{"compound": "hexagonal hafnium indium nitride (Hf4InN3)", "space_group": "P63/mmc", "system": "neutral In_Hf (6-fold site), 48-atom cell, μ_i = μ_i(pure element)", "method": "r2SCAN+SOC", "remark": "doubtful: it includes the strain energy of another functional's geometry", "defect formation energy [eV]": 5.21}
{"compound": "triclinic Hf2NbSe3Te3", "space_group": "P1", "method": "HISS", "theoretical band gap [eV]": 0.00}